PET-OMat-S (machine-learned potential) gives a neutral Se vacancy (next to 2 Mg and 2 Mn) in Mg2MnSe3 [Cm] (30-atom cell, from the pure elements) (remark: not the ground state) a formation energy of 3.90 eV.
PBEsol+DMFT gives B2 ruthenium aluminide a maximum dynamically screened moment of a d shell in the paramagnetic state of 0.138 μB and an instantaneous d-shell moment (maximum over sites) of 1.409 μB.
r2SCAN-L gives a neutral gallium-on-iridium antisite defect in Y$_{2}$Ir$_{3}$Ga [R-3m] (24-atom supercell, elemental reference states) (remark: doubtful: it includes the strain energy of another functional's geometry) a formation energy of 0.52 eV.
HSE06 predicts that a neutral N vacancy (5-fold site) in ScHf6N8 [Fm-3m] (60-atom cell) has a N(E) within ~0.4 eV of E$_{F}$ of 0.149 states/eV per atom.
WC predicts that the (1 0 0) surface of Ti$_{2}$Mo$_{3}$ [C2/m] (6.3 Å thick) has a N(E) within ~0.2 eV of E$_{F}$ of 1.298 states/eV per atom.
PBEsol predicts that a (001) film of Ce2S3 (about 8 Å thick) has a length of lattice vector a of 3.971 Å, a lattice constant b of 7.335 Å, an average nearest-neighbor distance of 2.743 Å and a vertical height h between the lowest and highest atoms of 7.011 Å.
HSE06 gives platinum-site tungsten (4-fold site) in diplatinum silicide (Pt$_{2}$Si) [P31m] (sublattice concentration 1/18) (remark: doubtful: it includes the strain energy of another functional's geometry) an energy of substitution of 3.22 eV.
PBEsol gives the (010) surface of MgCdS2 [Cm] (4.1 Å film) a surface energy per unit area of 0.46 J/m².
PBEsol gives the (1 0 0) surface of Sc$_{4}$SiTe$_{3}$ [I4/mmm] (14.2 Å thick) a workfunction of 3.53 eV.
PBEsol predicts that the (1 1 0) surface of RhCo$_{2}$Ni$_{2}$Al$_{5}$ [P4/mmm] (4.0 Å thick) has a workfunction of 4.79 eV.
r²SCAN predicts that a neutral platinum monovacancy in iron platinum (FePt) [Pmma] (Fe-rich case, periodic cell with 32 atoms) has a formation energy of 1.58 eV.
LDA predicts that Fe13Co3 [P4/mmm] has a N(E) within ~0.4 eV of E$_{F}$ of 0.964 states/eV per atom, a near-E$_{F}$ spin polarization of 5.28 % and a maximum local spin moment of 2.340 μB.